DFT results

With r²SCAN+rVV10, we obtain for a wurtzite AlN(0001) capacitor with short-circuited Al(111) electrodes (8 cation planes thick, fcc Al strained to fit the film, abrupt single-domain model, polarized from bottom to top, with one N vacancy in the layer of cation plane 5 from the bottom, one per 58 Å², neutral cell, planes counted from the interface that the polarization points away from) (remark: not checked against measurements; an electrode reconstructed) a g(EF) for cation layer 7 of 0.0044 per eV per cation and a g(EF) for cation layer 8 of 0.036 per eV per cation.
With r²SCAN+rVV10, we obtain for a shorted FeCAP made of (001)-oriented Pca21 Hf0.5Zr0.5O2 and (111)-oriented, titanium-terminated TiN electrodes (8 cation planes thick, ordered alloy, rock-salt TiN strained to fit the film, single domain, polarization counted from cubic fluorite, with Ga in place of all the outermost cations and 1/2 O removed for each outermost cation at its top interface, polarized away from the top interface, planes counted from the interface that the polarization points away from) (remark: not checked against measurements; an interface reacted; the film became distorted at an interface) a g(EF) for cation layer 7 of 0.036 per eV per cation and a g(EF) for cation layer 8 of 0.30 per eV per cation.
Calculations on a shorted thin-film capacitor of wurtzite-structured ZnO(0001) with Ti-terminated TiC(111) as top and bottom electrodes (8 cation planes thick, rock-salt TiC strained to fit the film, single domain, planes counted from the interface that the polarization points away from) with r²SCAN+rVV10 (remark: not checked against measurements; the electrode is strained by up to 5.7%; an interface reacted) yield a g(EF) for cation layer 7 of 0.049 per eV per cation and a g(EF) for cation layer 8 of 0.082 per eV per cation.
With r²SCAN+rVV10, we obtain for a tetragonal P4mm KNbO3(001) slab between two TiN(001) contacts held at the same potential (17 cation planes thick, ending in KO, rock-salt TiN strained to fit the film, started as one domain, polarity named as it started, planes counted from the interface that the polarization points away from) (remark: not checked against measurements; the electrode is strained by up to 6.0%; the film split into two opposed domains, so its polarization and field are only means) a g(EF) for cation layer 7 of 0.0077 per eV per cation, a g(EF) for cation layer 8 of 0.74 per eV per cation, a g(EF) for cation layer 9 of 0.012 per eV per cation, a g(EF) for cation layer 10 of 1.0 per eV per cation, a g(EF) for cation layer 11 of 0.012 per eV per cation and a g(EF) for cation layer 12 of 0.81 per eV per cation.
With r²SCAN+rVV10, we obtain for a shorted thin-film capacitor of wurtzite-structured Al0.67Sc0.33N(0001) with Ti-terminated TiN(111) as top and bottom electrodes (8 cation planes thick, ordered alloy with zigzag chains of the rarer cation, rock-salt TiN strained to fit the film, abrupt single-domain model, polarized from bottom to top, with one N vacancy in the layer of cation plane 6 from the bottom, one per 55 Å², neutral cell, planes counted from the interface that the polarization points away from) (remark: not checked against measurements; the electrode is strained by up to 5.6%) a g(EF) for cation layer 7 of 0.0042 per eV per cation and a g(EF) for cation layer 8 of 0.015 per eV per cation.
Calculations on a shorted capacitor of wurtzite Zn0.67Mg0.33O (0001) between Ru(0001) electrodes (8 cation planes thick, ordered alloy with zigzag chains of the rarer cation, hcp Ru strained to fit the film, abrupt single-domain model, planes counted from the interface that the polarization points away from) with r²SCAN+rVV10 (remark: not checked against measurements) yield a g(EF) for cation layer 7 of 0.0073 per eV per cation and a g(EF) for cation layer 8 of 0.058 per eV per cation.